Relaxed structures from a DFT study of interstitial O near the interface of Al2O3 on cation-terminated In0.5Ga0.5As(001)

They can include metastable forms and reference structures, such as a clean host or a free molecule. Learned potentials proposed many of the starting structures, and made any amorphous part.

A periodic cell (Al58As48Ga28H2In28O99, charge +1, net moment 1 μB), relaxed in r2SCAN:
263
Lattice="11.849 0 0 0 11.7451 0 0.4268 0.5867 31.418" pbc="T T T"
In 0.445 0.107 0.03
Ga 9.124 3.122 0.095
O 7.888 10.585 0.128
Ga 2.668 3.287 0.219
In 11.425 6.645 0.277
In 6.172 0.046 0.48
Ga 2.879 9.187 0.832
Ga 8.954 9.277 0.889
As 4.381 4.732 1.503
As 7.546 7.327 1.596
As 7.694 1.817 1.683
As 10.288 4.721 1.653
As 1.694 1.646 1.807
As 1.559 7.471 1.842
As 10.561 10.796 1.884
As 4.394 10.643 1.982
In 5.788 8.671 2.963
In 0.143 3.286 3.071
In 5.943 3.28 3.061
Ga 3.12 6.071 3.198
Ga 8.875 6.06 3.22
Ga 9.209 0.53 3.263
In 0.093 9.131 3.312
Ga 2.999 0.349 3.399
O 7.516 9.688 3.413
As 4.463 1.819 4.697
As 7.543 4.623 4.697
As 1.726 4.662 4.651
As 10.278 7.601 4.653
As 7.93 10.743 4.742
As 10.46 1.979 4.751
As 4.335 7.573 4.769
As 1.696 10.551 4.804
In 6.014 0.255 6.113
In 0.097 6.159 6.097
In 0.098 0.352 6.183
Ga 3.079 3.245 6.176
Ga 8.964 3.259 6.205
In 6.037 6.157 6.176
Ga 3.045 9.103 6.244
Ga 9.07 9.101 6.236
As 7.627 1.714 7.621
As 4.435 4.7 7.648
As 10.355 4.724 7.634
As 1.675 7.602 7.641
As 7.627 7.654 7.638
As 1.724 1.785 7.653
As 4.442 10.571 7.652
As 10.399 10.592 7.678
Ga 3.076 0.302 9.119
Ga 8.999 0.287 9.133
In 6.041 3.212 9.103
In 11.945 3.239 9.116
Ga 3.062 6.151 9.109
Ga 9 6.183 9.106
In 6.027 9.1 9.136
In 11.964 9.085 9.143
As 4.434 1.771 10.58
As 10.362 1.758 10.59
As 1.679 4.729 10.576
As 7.635 4.714 10.557
As 4.428 7.6 10.576
As 10.357 7.618 10.596
As 1.692 10.585 10.573
As 7.632 10.562 10.589
Ga 3.048 3.256 12.017
Ga 9.005 3.261 12.033
Ga 3.026 9.063 12
In 6.068 0.329 12.055
In 11.947 0.281 12.094
In 6.057 6.164 12.085
In 11.955 6.168 12.115
Ga 8.975 9.068 12.058
As 4.411 10.533 13.37
As 1.667 1.85 13.491
As 7.644 1.845 13.503
As 4.424 4.685 13.498
As 10.326 10.515 13.513
As 10.369 4.67 13.564
As 7.661 7.609 13.583
As 1.679 7.675 13.567
Ga 3.084 0.298 14.762
Ga 9.002 0.324 14.912
In 5.998 9.162 14.915
In 5.981 3.223 15.029
Ga 3.065 6.148 14.957
In 11.942 3.241 15.13
Ga 9.027 6.095 15.09
In 11.813 9.018 15.092
As 1.617 10.731 16.212
As 4.51 1.494 16.334
As 7.466 10.796 16.31
As 4.508 7.59 16.392
As 10.38 1.605 16.511
As 7.655 4.569 16.539
As 1.779 4.735 16.498
As 10.389 7.464 16.696
Ga 2.908 9.082 17.416
Ga 8.765 9.143 17.509
Ga 3.079 2.926 17.637
In 6.426 6.468 17.811
In 0.436 0.495 18.039
Ga 8.888 2.841 18.023
O 1.528 8.034 18.144
In 6.093 0.415 18.306
In 0.52 6.21 18.335
O 7.386 8.192 18.392
O 1.628 2.142 18.58
O 7.866 1.512 18.928
O 4.351 3.35 18.937
H 9.653 3.74 19.027
O 2.822 10.049 19.088
O 8.757 10.197 19.122
O 3.373 6.036 19.506
O 4.338 0.722 19.59
Al 1.364 9.012 19.588
O 5.743 10.279 19.669
O 0.747 4.635 19.768
Al 4.589 4.856 19.787
O 6.078 5.851 19.791
Al 7.237 9.323 19.77
O 11.509 9.349 19.826
O 11.682 11.776 19.963
Al 1.168 2.966 20.074
Al 10.208 10.661 20.134
Al 4.054 10.809 20.148
O 11.809 6.967 20.463
Al 4.394 2.261 20.578
Al 8.036 1.486 20.754
O 11.48 2.514 20.809
O 6.294 2.212 20.893
O 2.282 8.332 20.939
Al 3.116 6.826 20.996
O 9.597 0.503 21.117
O 2.622 2.939 21.083
O 7.213 8.227 21.195
Al 0.48 5.523 21.255
Al 11.023 8.35 21.331
O 4.774 4.035 21.37
Al 6.22 6.729 21.365
O 9.607 9.552 21.407
O 8.586 3.108 21.499
Al 11.443 0.866 21.648
O 3.216 10.623 21.795
Al 10.315 3.296 21.938
Al 6.729 3.698 21.909
O 7.364 11.929 21.913
O 2.146 5.67 21.992
O 4.571 6.936 21.982
O 4.326 1.2 22.164
O 10.98 4.917 22.233
O 1.275 0.93 22.382
Al 3.09 4.085 22.435
O 6.946 5.447 22.356
O 9.918 7.398 22.463
Al 8.517 8.561 22.495
O 0.357 9.059 22.513
Al 2.176 9.254 22.465
Al 6.005 1.09 22.609
Al 8.998 11.497 22.809
Al 2.896 12.107 22.816
O 10.881 11.446 23.034
O 11.034 2.308 23.231
O 6.536 2.7 23.356
Al 10.296 6.038 23.489
O 1.626 3.75 23.601
O 2.9 8.099 23.626
O 4.181 4.748 23.695
O 8.57 9.969 23.67
Al 1.074 2.06 23.792
Al 3.828 6.559 23.806
O 7.626 7.69 23.826
Al 11.824 10.223 23.816
O 8.849 1.177 23.944
Al 7.282 5.994 24.047
O 1.811 10.335 24.061
O 8.966 5.177 24.231
O 6.186 0.461 24.373
O 2.821 1.287 24.354
O 11.774 6.36 24.436
Al 7.342 1.782 24.605
Al 1.205 5.109 24.726
O 5.311 6.807 24.724
Al 10.335 1.668 24.886
Al 8.192 8.936 25.095
Al 2.42 8.982 25.089
O 12.113 1.445 25.226
Al 5.061 4.627 25.236
O 6.82 4.776 25.246
O 11.036 9.545 25.232
O 2.654 5.94 25.252
O 6.372 9.54 25.387
O 9.488 7.554 25.551
Al 8.559 4.133 25.695
Al 11.421 7.763 25.702
O 10.258 3.348 25.764
Al 6.088 11.218 25.846
Al 3.712 1.446 25.881
Al 5.413 8.155 25.887
O 4.653 3.005 25.961
O 7.845 2.514 26.077
O 1.263 8.305 26.203
O 3.746 8.754 26.206
O 1.055 4.297 26.304
O 9.765 12.229 26.256
O 4.584 11.787 26.538
O 8.604 9.688 26.696
Al 10.299 10.493 26.694
Al 0.755 1.039 26.836
O 4.555 5.34 26.898
Al 2.637 5.097 27.02
O 2.411 1.476 27.12
Al 11.434 3.662 27.078
Al 9.393 6.641 27.056
O 11.157 6.562 27.053
O 6.589 7.463 27.073
O 12.106 11.165 27.054
O 8.755 5.021 27.247
O 6.957 12.036 27.203
Al 8.476 1.244 27.348
Al 2.61 8.085 27.582
Al 4.88 3.644 27.73
O 11.57 2.068 27.862
O 1.93 6.442 27.984
Al 7.639 8.821 28.032
Al 5.616 6.314 28.107
O 3.125 3.797 28.206
O 10.826 9.44 28.212
O 4.176 7.548 28.387
O 6.063 9.697 28.45
Al 5.431 12.085 28.36
O 4.933 2.075 28.469
O 8.871 2.63 28.527
O 6.301 4.587 28.462
Al 12.119 6.202 28.454
O 8.873 7.446 28.471
Al 12.211 10.411 28.616
Al 8.047 4.177 28.694
O 11.76 4.489 28.683
O 1.96 9.512 28.669
Al 3.1 1.936 28.75
O 9.236 12.016 28.8
O 3.725 11.886 29.145
Al 10.529 1.427 29.197
Al 5.191 8.543 29.425
Al 9.993 8.471 29.468
O 8.434 9.478 29.528
O 6.177 7.081 29.727
O 11.435 7.18 29.688
Al 3.024 10.456 29.738
O 11.736 11.779 29.699
Al 8.079 11.138 29.784
O 6.53 12.021 29.846
O 1.743 2.122 29.918
Al 0.651 3.523 30.005
O 8.345 4.689 30.412
O 10.905 2.666 30.567
O 4.167 9.36 30.578
H 4.164 3.257 30.683
O 1.496 4.628 31.07
O 10.468 8.839 31.193
O 2.102 10.758 31.209
In 6.958 6.12 31.362

A periodic cell (Al58As48Ga28H2In28O99, charge -2), relaxed in r2SCAN:
263
Lattice="11.849 0 0 0 11.7451 0 0.4268 0.5867 31.418" pbc="T T T"
In 0.515 0.12 0.036
O 7.968 10.638 0.124
In 11.388 6.615 0.323
Ga 2.691 3.502 0.382
In 6.21 0.038 0.502
Ga 2.925 9.151 0.879
Ga 8.975 9.299 0.957
As 7.63 2.007 1.486
As 4.186 5.095 1.609
As 10.214 4.729 1.698
As 1.677 1.718 1.825
As 7.436 7.573 1.762
As 10.603 10.866 1.833
As 1.455 7.536 1.893
As 4.431 10.63 2.039
In 5.848 3.495 2.873
Ga 9.031 0.583 2.97
In 11.837 3.206 3.137
Ga 8.793 6.178 3.215
Ga 2.79 6.001 3.335
In 5.813 8.797 3.338
In 0.048 9.225 3.339
Ga 3.004 0.399 3.386
O 7.712 11.163 3.491
As 10.212 1.842 4.725
As 4.461 1.923 4.652
As 7.453 4.687 4.665
As 10.255 7.646 4.684
As 1.463 4.588 4.817
As 4.108 7.529 4.81
As 1.676 10.614 4.831
As 7.213 10.301 4.961
In 11.826 0.344 6.157
In 5.864 0.389 6.239
Ga 2.988 3.219 6.169
Ga 8.837 3.275 6.156
In 5.881 6.153 6.158
In 11.806 6.188 6.2
Ga 8.927 9.051 6.207
Ga 2.956 9.112 6.283
As 1.614 1.764 7.664
As 7.539 1.788 7.691
As 4.321 4.686 7.678
As 10.204 4.714 7.67
As 1.573 7.629 7.707
As 7.5 7.618 7.664
As 4.318 10.604 7.726
As 10.264 10.577 7.651
Ga 8.911 0.295 9.11
In 11.851 3.248 9.094
In 5.936 3.25 9.141
Ga 2.971 6.161 9.112
Ga 8.866 6.168 9.13
In 5.937 9.118 9.135
In 11.831 9.115 9.139
Ga 2.938 0.299 9.154
As 4.337 1.769 10.604
As 10.286 1.753 10.598
As 1.595 4.725 10.587
As 7.537 4.718 10.628
As 4.353 7.603 10.595
As 10.258 7.612 10.61
As 1.578 10.573 10.618
As 7.562 10.567 10.6
In 5.996 0.337 12.04
Ga 2.97 3.262 12.012
Ga 8.943 3.257 12.034
Ga 2.952 9.066 11.993
In 11.863 0.296 12.106
In 5.977 6.194 12.109
In 11.878 6.175 12.099
Ga 8.903 9.072 12.053
As 4.353 10.529 13.375
As 1.609 1.848 13.508
As 7.591 1.834 13.514
As 4.358 4.683 13.511
As 10.26 10.511 13.532
As 10.318 4.665 13.577
As 7.609 7.615 13.612
As 1.621 7.665 13.575
Ga 3.038 0.303 14.752
Ga 8.957 0.33 14.915
In 5.954 9.178 14.909
In 5.931 3.224 15.012
Ga 3.013 6.148 14.951
In 11.908 3.253 15.125
Ga 8.985 6.093 15.082
In 11.771 9.019 15.08
As 1.584 10.725 16.215
As 4.487 1.479 16.331
As 7.445 10.783 16.328
As 4.48 7.588 16.384
As 10.358 1.609 16.515
As 7.613 4.561 16.537
As 1.756 4.73 16.513
As 10.364 7.451 16.701
Ga 2.892 9.083 17.4
Ga 8.761 9.136 17.503
Ga 3.082 2.929 17.624
In 6.403 6.477 17.792
In 0.424 0.507 18.029
Ga 8.876 2.861 18.007
O 1.538 8.016 18.154
In 6.101 0.419 18.279
In 0.485 6.21 18.321
O 7.382 8.186 18.395
O 1.643 2.133 18.583
O 7.886 1.508 18.922
O 4.367 3.336 18.934
H 9.636 3.762 19.018
O 2.833 10.04 19.087
O 8.777 10.179 19.132
O 3.419 6.027 19.506
O 4.359 0.707 19.588
Al 1.389 8.996 19.593
O 5.751 10.253 19.687
O 0.778 4.634 19.77
Al 4.625 4.839 19.781
O 6.113 5.835 19.785
Al 7.249 9.315 19.77
O 11.536 9.339 19.835
O 11.712 11.763 19.964
Al 1.196 2.964 20.07
Al 10.236 10.652 20.131
Al 4.074 10.793 20.14
O 11.841 6.964 20.474
Al 4.42 2.247 20.569
Al 8.068 1.471 20.74
O 11.507 2.507 20.797
O 6.325 2.199 20.883
O 2.317 8.319 20.94
Al 3.156 6.814 20.994
O 9.63 0.492 21.109
O 2.651 2.931 21.081
O 7.251 8.212 21.193
Al 0.519 5.518 21.257
Al 11.059 8.348 21.34
O 4.806 4.019 21.365
Al 6.255 6.713 21.355
O 9.641 9.552 21.417
O 8.621 3.094 21.491
Al 11.478 0.86 21.647
O 3.251 10.606 21.794
Al 10.35 3.289 21.936
Al 6.764 3.68 21.902
O 7.396 11.904 21.889
O 2.186 5.66 21.989
O 4.61 6.926 21.979
O 4.361 1.183 22.153
O 11.021 4.908 22.233
O 6.978 5.43 22.342
O 1.319 0.915 22.371
Al 3.13 4.075 22.433
O 9.959 7.391 22.459
Al 8.553 8.546 22.494
O 0.399 9.048 22.519
Al 2.216 9.238 22.468
Al 6.041 1.065 22.592
Al 9.038 11.466 22.791
Al 2.935 12.089 22.815
O 10.923 11.424 23.021
O 11.081 2.281 23.209
O 6.575 2.671 23.34
Al 10.34 6.038 23.498
O 1.668 3.736 23.594
O 2.944 8.087 23.626
O 4.226 4.732 23.693
O 8.605 9.949 23.668
Al 1.125 2.042 23.785
Al 3.871 6.544 23.817
O 7.673 7.667 23.816
Al 11.869 10.216 23.824
O 8.895 1.152 23.913
Al 7.313 5.976 24.036
O 1.86 10.326 24.058
O 9.004 5.147 24.178
O 2.871 1.281 24.341
O 6.232 12.171 24.344
O 11.832 6.342 24.429
Al 7.388 1.746 24.582
Al 1.259 5.091 24.733
O 5.363 6.796 24.713
Al 10.386 1.631 24.869
Al 8.234 8.909 25.095
Al 2.473 8.973 25.094
O 12.165 1.387 25.198
Al 5.111 4.602 25.239
O 6.867 4.741 25.211
O 2.708 5.929 25.247
O 11.086 9.524 25.23
O 6.413 9.513 25.362
O 9.559 7.52 25.511
Al 8.627 4.101 25.638
O 10.334 3.321 25.716
Al 11.485 7.747 25.705
Al 6.129 11.188 25.828
Al 3.766 1.429 25.877
O 4.716 2.978 25.948
Al 5.461 8.135 25.899
O 7.914 2.487 26.031
O 1.318 8.293 26.199
O 3.797 8.737 26.201
O 9.816 12.183 26.217
O 1.12 4.267 26.294
O 4.621 11.751 26.499
O 8.65 9.656 26.684
Al 10.344 10.462 26.71
Al 0.812 1.002 26.82
O 4.624 5.318 26.895
Al 2.7 5.075 27.04
Al 9.458 6.635 27.04
O 6.661 7.436 27.035
O 12.165 11.127 27.041
O 2.464 1.457 27.103
Al 11.49 3.636 27.07
O 8.842 5.008 27.15
O 11.223 6.562 27.06
O 7.005 12.014 27.165
Al 8.54 1.196 27.319
Al 2.669 8.065 27.598
Al 4.965 3.614 27.735
O 11.624 2.033 27.817
O 1.974 6.424 27.979
Al 7.662 8.795 28.04
Al 5.718 6.294 28.123
O 3.205 3.77 28.194
O 10.866 9.432 28.227
O 4.99 2.03 28.448
O 8.972 2.578 28.425
O 6.418 4.544 28.407
O 4.234 7.52 28.373
O 8.926 7.452 28.434
O 6.062 9.678 28.4
Al 5.489 12.026 28.366
Al 12.164 6.19 28.486
Al 8.193 4.148 28.603
Al 0.419 10.39 28.619
Al 3.16 1.912 28.746
O 11.838 4.462 28.66
O 2.017 9.489 28.675
O 9.307 11.978 28.771
O 3.776 11.846 29.121
Al 10.6 1.406 29.178
Al 5.247 8.508 29.439
Al 10.01 8.457 29.487
O 8.448 9.477 29.511
O 6.283 7.093 29.682
O 11.486 7.196 29.7
O 11.814 11.764 29.678
Al 3.082 10.428 29.764
Al 8.151 11.142 29.801
O 6.582 11.98 29.835
O 1.804 2.109 29.888
Al 0.725 3.513 30.015
O 8.799 4.754 30.114
O 10.998 2.627 30.538
O 4.212 9.322 30.594
H 4.13 3.392 30.814
O 1.491 4.676 31.061
O 10.4 8.784 31.228
O 2.18 10.764 31.227
Ga 9.633 3.766 31.4
In 7.106 5.964 31.364

A periodic cell (Al58As48Ga28H2In28O99, charge -2), relaxed in r2SCAN:
263
Lattice="11.849 0 0 0 11.7451 0 0.4268 0.5867 31.418" pbc="T T T"
In 0.464 0.11 0.015
Ga 9.192 3.136 0.05
O 7.966 10.567 0.169
In 11.356 6.614 0.325
Ga 2.624 3.429 0.423
In 6.198 0.05 0.484
Ga 8.632 8.947 0.836
Ga 2.909 9.17 0.883
As 7.577 1.96 1.62
As 4.119 5.029 1.602
As 10.198 4.736 1.713
As 7.141 7.325 1.769
As 1.582 1.68 1.88
As 1.431 7.575 1.89
As 4.404 10.684 2.017
As 10.659 11.084 2.072
O 9.746 9.506 2.177
In 5.778 3.493 2.948
In 11.865 3.302 3.183
Ga 8.752 6.189 3.215
Ga 8.926 0.593 3.253
Ga 2.875 6.137 3.334
In 5.993 9.046 3.349
Ga 2.978 0.416 3.418
In 0.061 9.227 3.407
As 4.435 1.924 4.695
As 7.451 4.687 4.693
As 10.23 7.659 4.697
As 7.62 10.664 4.657
As 10.257 1.965 4.799
As 1.544 4.702 4.816
As 4.251 7.691 4.776
As 1.711 10.626 4.891
In 5.997 0.364 6.119
Ga 8.914 9.163 6.144
In 11.853 0.389 6.173
Ga 3.003 3.276 6.196
Ga 8.851 3.338 6.232
In 5.917 6.219 6.152
In 11.807 6.231 6.21
Ga 3.032 9.155 6.316
As 7.539 7.695 7.638
As 10.278 10.62 7.646
As 1.638 1.815 7.676
As 7.544 1.806 7.693
As 4.356 4.748 7.675
As 10.236 4.771 7.714
As 1.608 7.669 7.7
As 4.42 10.666 7.692
Ga 8.933 0.335 9.113
Ga 3.009 0.35 9.122
In 5.959 3.293 9.137
In 11.877 3.286 9.118
Ga 2.992 6.203 9.116
Ga 8.893 6.247 9.127
In 5.977 9.159 9.132
In 11.861 9.159 9.124
As 4.368 1.815 10.608
As 10.307 1.788 10.607
As 1.624 4.764 10.598
As 7.568 4.766 10.617
As 4.383 7.645 10.591
As 10.291 7.667 10.616
As 1.628 10.621 10.586
As 7.592 10.602 10.61
In 6.019 0.371 12.039
Ga 2.994 3.296 12.019
Ga 8.959 3.295 12.031
Ga 2.972 9.1 11.982
In 11.899 0.321 12.09
In 5.996 6.222 12.103
In 11.898 6.214 12.099
Ga 8.932 9.114 12.062
As 4.373 10.56 13.37
As 1.631 1.874 13.508
As 7.612 1.866 13.515
As 4.38 4.716 13.516
As 10.292 10.548 13.535
As 10.338 4.698 13.574
As 7.63 7.644 13.608
As 1.644 7.699 13.574
Ga 3.054 0.323 14.751
Ga 8.977 0.358 14.913
In 5.967 9.2 14.904
In 5.949 3.25 15.011
Ga 3.027 6.176 14.95
In 11.92 3.274 15.121
Ga 8.998 6.117 15.08
In 11.789 9.042 15.079
As 1.602 10.743 16.218
As 4.502 1.503 16.328
As 7.463 10.802 16.324
As 4.493 7.61 16.385
As 10.371 1.634 16.519
As 7.631 4.58 16.539
As 1.77 4.75 16.511
As 10.38 7.472 16.698
Ga 2.899 9.095 17.403
Ga 8.767 9.146 17.501
Ga 3.086 2.94 17.62
In 6.408 6.487 17.792
In 0.428 0.517 18.026
Ga 8.884 2.875 18.013
O 1.545 8.025 18.155
In 6.107 0.427 18.272
In 0.493 6.217 18.321
O 7.39 8.193 18.394
O 1.649 2.141 18.579
O 7.892 1.515 18.92
O 4.37 3.34 18.934
H 9.636 3.774 19.031
O 2.837 10.046 19.094
O 8.782 10.183 19.134
O 3.42 6.027 19.508
O 4.365 0.708 19.585
Al 1.394 9.003 19.595
O 5.756 10.254 19.689
O 0.78 4.636 19.77
Al 4.629 4.842 19.781
O 6.115 5.84 19.785
Al 7.254 9.318 19.77
O 11.54 9.338 19.84
O 11.715 11.764 19.963
Al 1.199 2.966 20.068
Al 10.241 10.651 20.131
Al 4.081 10.795 20.143
O 11.839 6.961 20.475
Al 4.422 2.249 20.564
Al 8.071 1.469 20.737
O 11.512 2.505 20.797
O 6.327 2.195 20.883
O 2.318 8.318 20.943
Al 3.156 6.813 20.996
O 9.634 0.491 21.11
O 2.652 2.929 21.08
O 7.252 8.211 21.193
Al 0.519 5.516 21.257
Al 11.06 8.345 21.34
O 4.81 4.018 21.363
Al 6.257 6.713 21.356
O 9.643 9.551 21.419
O 8.622 3.09 21.493
Al 11.48 0.858 21.646
O 3.256 10.604 21.8
Al 10.352 3.285 21.935
Al 6.765 3.677 21.901
O 7.399 11.9 21.885
O 2.187 5.657 21.992
O 4.611 6.922 21.982
O 4.361 1.185 22.149
O 11.02 4.904 22.234
O 6.979 5.426 22.342
O 1.319 0.911 22.371
Al 3.13 4.07 22.431
O 9.958 7.387 22.46
Al 8.552 8.541 22.492
O 0.4 9.042 22.52
Al 2.218 9.235 22.472
Al 6.043 1.063 22.584
Al 9.039 11.459 22.788
Al 2.938 12.091 22.811
O 10.923 11.419 23.025
O 11.08 2.274 23.208
O 6.576 2.667 23.339
Al 10.337 6.031 23.498
O 1.665 3.729 23.593
O 2.941 8.079 23.628
O 4.226 4.722 23.692
O 8.6 9.943 23.667
Al 1.124 2.036 23.786
Al 3.868 6.534 23.814
O 7.668 7.659 23.814
Al 11.868 10.208 23.824
O 8.893 1.143 23.913
Al 7.314 5.966 24.036
O 1.855 10.316 24.064
O 9.003 5.138 24.185
O 2.868 1.277 24.341
O 6.228 12.164 24.337
O 11.829 6.333 24.43
Al 7.385 1.737 24.579
Al 1.257 5.082 24.733
O 5.358 6.783 24.716
Al 10.384 1.62 24.866
Al 8.225 8.901 25.091
Al 2.466 8.962 25.097
O 12.163 1.381 25.199
Al 5.108 4.595 25.241
O 6.865 4.735 25.215
O 2.707 5.916 25.248
O 11.079 9.511 25.225
O 6.403 9.504 25.359
O 9.552 7.508 25.509
Al 8.62 4.087 25.643
O 10.327 3.307 25.716
Al 11.479 7.735 25.705
Al 6.118 11.18 25.819
Al 3.761 1.42 25.879
O 4.713 2.97 25.95
Al 5.45 8.126 25.895
O 7.904 2.473 26.034
O 1.311 8.281 26.201
O 3.789 8.725 26.204
O 9.809 12.169 26.217
O 1.117 4.253 26.294
O 4.612 11.739 26.493
O 8.638 9.645 26.682
Al 10.336 10.448 26.699
Al 0.809 0.991 26.821
O 4.621 5.306 26.9
Al 2.7 5.057 27.039
Al 9.451 6.613 27.03
O 6.644 7.433 27.04
O 12.159 11.115 27.034
O 2.46 1.446 27.107
Al 11.485 3.621 27.066
O 11.215 6.545 27.056
O 8.84 4.985 27.162
O 6.995 11.996 27.161
Al 8.529 1.175 27.315
Al 2.66 8.052 27.6
Al 4.965 3.598 27.737
O 11.617 2.019 27.817
O 1.973 6.405 27.973
Al 7.646 8.788 28.035
Al 5.705 6.286 28.123
O 3.207 3.755 28.2
O 10.857 9.412 28.208
O 8.976 2.555 28.42
O 6.417 4.531 28.412
O 8.908 7.432 28.419
O 4.221 7.512 28.379
O 6.047 9.673 28.416
Al 5.49 12.003 28.368
O 4.992 2.013 28.45
Al 12.165 6.169 28.478
Al 8.192 4.122 28.617
Al 0.408 10.373 28.608
O 11.823 4.446 28.658
O 2.006 9.48 28.674
Al 3.157 1.898 28.753
O 9.293 11.959 28.775
O 3.778 11.833 29.123
Al 10.575 1.401 29.168
Al 10.007 8.418 29.45
Al 5.231 8.495 29.451
O 8.438 9.458 29.51
O 6.263 7.072 29.689
O 11.508 7.191 29.685
O 11.784 11.74 29.668
Al 3.068 10.421 29.764
Al 8.163 11.123 29.826
O 6.601 11.975 29.838
O 1.783 2.089 29.882
Al 0.697 3.49 30.015
O 8.757 4.677 30.167
O 10.973 2.603 30.545
O 4.197 9.318 30.601
H 4.079 3.305 30.876
O 1.455 4.639 31.075
O 10.322 8.703 31.189
O 2.161 10.774 31.22
In 6.949 5.797 31.332
